Computed values

Ga<sub>11</sub>CdSc<sub>4</sub> [Ama2], far pair by HSEsol => DOS near E<sub>F</sub> (about ±0.4 eV) 0.286 states/eV per atom
Cs2TaBr2I4 [C2/m], K substituting for Cs, 1 in 8 by WC => DOS near E<sub>F</sub> (about ±0.4 eV) 0.749 states/eV per atom
AlZn<sub>5</sub>Y<sub>6</sub> [Cmmm], neutral point defect Al<sub>Y</sub> (next to 1 Al and 7 Zn), 36-atom cell by r²SCAN => DOS near E<sub>F</sub> (about ±0.4 eV) 0.671 states/eV per atom
V3Cr4 [R3m], Mn substituting for V (site 1 of 3), 1 in 12 by r2SCAN-L => DOS near E<sub>F</sub> (about ±0.4 eV) 0.771 states/eV per atom